t-Hf0.5Zr0.5O2 (101) slab in vacuum (P42/nmc, 6 cation layers), indexed on a 3.6 × 3.6 × 5.2 Å cell, Hf and Zr in alternate planes, bare, doped with 1 Ce for Hf per 45 Å² cell, dopants in the second cation layer by r2SCAN+rVV10 (remark: not checked against measurements) → ⟨ECoN⟩ of Ce 7.8, mean distance from Ce to its bonded neighbours 2.305 Å, average atoms-in-molecules (AIM) charge on cerium 2.40 e, mean Δ(bond vector) far from dopants 0.02 Å